First-principles data

At the rev-vdW-DF2 level, HF on F-precovered Ru(0001) (9.8 F/nm²) (1.02 nm² cell) (remark: an adsorbed state may be short-lived) shows a net QTAIM charge on the adsorbate of 0.03 e, a ΔΦ (after minus before adsorption) of -0.10 eV and a highest-frequency harmonic mode of the adsorbate of 1976 cm-1. According to r²SCAN+rVV10, HNEtMe adsorbed on Si(100)-(2×1), with one Cl on each dimer atom (coverage 0.85 per nm², intact) has a net atoms-in-molecules (Bader) charge on the adsorbate of 0.02 e and an adsorption-induced vacuum level shift of -0.33 eV. At the r²SCAN+rVV10 level, tricarbonyl(1,3-cyclohexadiene)ruthenium adsorbed on amorphous SiO2 with 4.1 Si-CH3 per nm² (coverage 0.69 per nm², intact) (remark: one small patch, and a learned potential made the glass) shows a net atoms-in-molecules (Bader) charge on the adsorbate of 0.00 e and an adsorption-induced vacuum level shift of -0.08 eV. At the r²SCAN+rVV10 level, HNEtMe adsorbed on amorphous Al2O3 with 7.2 OH per nm² (coverage 0.90 per nm², intact) (remark: one small patch, and a learned potential made the glass; the surface is metastable, as it has a lower form) shows a net atoms-in-molecules (Bader) charge on the adsorbate of 0.02 e and an adsorption-induced vacuum level shift of -0.61 eV. At the rev-vdW-DF2 level, CH3C(CH2)N adsorbed on Mo(111) shows a net QTAIM charge on the adsorbate of -1.46 e, a work-function difference between the surface with and without the adsorbate, one adsorbate per 1.2 nm² of -0.29 eV and a highest-frequency harmonic mode of the adsorbate of 3007 cm-1. At the rev-vdW-DF2 level, CF3CO adsorbed on Rh(111) precovered with 4.0 CO per nm² (1.01 nm² cell) shows a net QTAIM charge on the adsorbate of -0.47 e, a ΔΦ (after minus before adsorption) of 0.09 eV and a highest-frequency harmonic mode of the adsorbate of 1230 cm-1.